{"compound": "CdZnSe2", "space_group": "P3m1", "system": "(11-20) surface plane, slab thickness = 8.4 Å", "method": "MACE-MPA-0 (machine-learned potential)", "specific surface energy [J/m²]": 0.22}
{"compound": "PdNiBi2", "space_group": "P-3m1", "system": "(10-10) surface plane, slab thickness = 14.7 Å", "method": "PET-OMat-S (machine-learned potential)", "specific surface energy [J/m²]": 0.66}
{"compound": "GaVTe4", "space_group": "P2/m", "system": "neutral Va_Te (next to 2 Ga and 1 V), 24-site supercell, all Δμ = 0 relative to the elemental phases", "method": "SevenNet-l3i5 (machine-learned potential)", "remark": "doubtful: it includes the strain energy of another functional's geometry", "formation energy [eV]": 0.55}
{"compound": "CsKSnCl6", "space_group": "F-43m", "method": "PBE", "Voigt–Reuss–Hill shear modulus [GPa]": 4.14, "E_Hill [GPa]": 10.93, "elastic stiffness coefficient c11 [GPa]": 15.29, "elastic stiffness coefficient c12 [GPa]": 7.49, "elastic stiffness coefficient c44 [GPa]": 4.31}
{"compound": "RuIrPtNiAl4", "space_group": "Pmmm", "system": "Zn_Pt, 1 of 4 replaced", "method": "PBEsol", "length of lattice vector a [angstrom]": 2.974, "unit-cell parameter b [angstrom]": 5.861, "unit-cell parameter c [angstrom]": 6.013, "average of the 14 shortest interatomic distances from the doping site [angstrom]": 2.784, "relative change in volume per atom [%]": 0.214}
{"compound": "IrCoNiSi6", "space_group": "Imm2", "system": "(100) surface plane, slab thickness = 5.7 Å", "method": "PBEsol", "DOS within ~0.2 eV of EF [states/eV per atom]": 0.422}
{"compound": "cadmium(II) chloride (CdCl2)", "space_group": "R-3m", "system": "two-dimensional structure, number of layers: 1", "method": "PBE", "ionization energy [eV]": 7.99}
{"compound": "In2Te3", "space_group": "R-3m", "system": "sheet, 2 layers", "method": "PBEsol", "DOS within ~0.2 eV of EF [states/eV per atom]": 0.351}
{"compound": "Ni3AgIn8", "space_group": "P422", "method": "PBE", "D_calc [g/cm³]": 8.279, "mean nearest-neighbor separation [angstrom]": 2.744, "length of lattice vector a [angstrom]": 6.585, "unit-cell parameter c [angstrom]": 5.563, "avg. distance from Ag to its 10 NNs [angstrom]": 2.882, "avg. distance from Ni to its 10 NNs [angstrom]": 2.789}
{"compound": "SnSi2CGe2", "space_group": "I-4m2", "system": "(100) surface plane, slab thickness = 5.5 Å", "method": "PBEsol", "specific surface energy [J/m²]": 0.70}
{"compound": "AgLiCl2", "space_group": "R-3m", "system": "(10-10) surface plane, slab thickness = 5.4 Å", "method": "PBEsol", "calculated direct band gap [eV]": 2.488}
{"compound": "Ti3MoAl2N2", "space_group": "P3m1", "system": "neutral v_N (next to 3 Mo and 3 Ti), 32 atoms per supercell", "method": "PBE", "average outward breathing displacement of the defect's nearest neighbours [angstrom]": -0.033, "largest atomic shift in the host crystal [angstrom]": 0.065}